BEEF-vdW predicts that an Ag_V center (12-fold site) in Se4V5 (space group I4/m) (1 of 15 replaced) (remark: doubtful: it includes the strain energy of another functional's geometry) has a substitutional energy of 2.7 eV.

PET-OMat-S (machine-learned potential) predicts that Lu substituting for Mo in A15 Mo3Sn (space group Pm-3n) (1 in 24) has a substitutional energy of 0.1 eV.

vdW-DF gives a Ge_Ga center (next to 4 P) in As2Ga2In5P5 (space group Cm) (1 of 6 replaced) (remark: doubtful: it includes the strain energy of another functional's geometry) a substitutional energy of 1.0 eV.

GGA-PBEsol predicts that Ta substituting for Ga (site 2 of 2) in monoclinic Ga2S3 (space group Cc) (1 in 12) has a substitutional energy of 1.7 eV.

rVV10 predicts that a Sb_Mo center in ordered W0.5Mo0.5STe (space group R3m) (1 of 4 replaced) has a substitutional energy of 3.5 eV.

GGA-PBEsol gives a Zr_Co center in cobalt distannide (space group I4/mcm) (1 of 8 replaced) a substitutional energy of 0.0 eV.

GGA-PBEsol predicts that I substituting for S in CuHfNS (space group R-3m) (1 in 8) has a substitutional energy of 1.8 eV.

r2SCAN+D3(BJ)-ATM predicts that Ag substituting for Zn in orthorhombic ZnGeN2 (space group Pna21) (1 in 8) (remark: doubtful: it includes the strain energy of another functional's geometry) has a substitutional energy of 3.8 eV.

PET-MAD-S 1.6 (machine-learned potential) predicts that a W_Ti center (site 2 of 2) in NTeTi3 (space group Cmcm) (1 of 18 replaced) has a substitutional energy of 2.3 eV.

HSE gives a Cs_Ba center in Ba2CuPd4Sn3 (space group P-4m2) (1 of 8 replaced) a substitutional energy of 2.5 eV.

GGA-PBEsol gives a Bi_Sb center in uranium antimonide (space group Pm-3m) (1 of 16 replaced) a substitutional energy of 0.7 eV.

HSE gives a Sr_K center in AuCdKSe2 (space group P-1) (1 of 6 replaced) (remark: doubtful: it includes the strain energy of another functional's geometry) a substitutional energy of 0.2 eV.

r²SCAN gives a S_O center in Ba2CoO6U (space group Fm-3m) (1 of 24 replaced) (remark: doubtful) a substitutional energy of 1.8 eV.

r²SCAN predicts that a C_N center in AlIn5NP5 (space group P1) (1 of 4 replaced) has a substitutional energy of 2.2 eV.

r²SCAN gives Cd substituting for Ga in SrPtGa (space group P63/mmc) (1 in 8) a substitutional energy of 0.7 eV.

GGA-PBEsol predicts that a Ni_Pt center (site 1 of 3) in Al3La2Pt4Si (space group P-4m2) (1 of 16 replaced) has a substitutional energy of 1.3 eV.

MACE-MPA-0 (machine-learned potential) predicts that O substituting for C in Hf4AuZnC2 (space group P-6m2) (1 in 8) has a substitutional energy of -2.8 eV.

SevenNet-l3i5 (machine-learned potential) predicts that a Nb_Zr center in CuNiSi2Zr (space group I-4m2) (1 of 5 replaced) has a substitutional energy of 1.4 eV.

r²SCAN predicts that a Si_N center (next to 1 Al and 3 Ga) in ordered Ga0.75Al0.25N (space group Pmm2) (1 of 16 replaced) has a substitutional energy of 6.3 eV.

LDA predicts that a Pb_Cu center in ordered CuInS1.5Te0.5 (space group C2) (1 of 8 replaced) (remark: doubtful: it includes the strain energy of another functional's geometry) has a substitutional energy of 1.0 eV.

HSE gives V substituting for W in Mg3WN4 (space group Pmn21) (1 in 4) (remark: doubtful: it includes the strain energy of another functional's geometry) a substitutional energy of 1.4 eV.

GGA-PBEsol predicts that a Te_Cu center (site 1 of 2) in kesterite CZTSe (space group I-4) (1 of 8 replaced) has a substitutional energy of 2.0 eV.

r²SCAN predicts that an Ag_Au center in AuBiLa (space group P63/mmc) (1 of 12 replaced) has a substitutional energy of 0.4 eV.

GGA-PBEsol predicts that V substituting for Y (site 2 of 2) in YSi3 (space group I4/mmm) (1 in 8) (remark: doubtful) has a substitutional energy of 2.9 eV.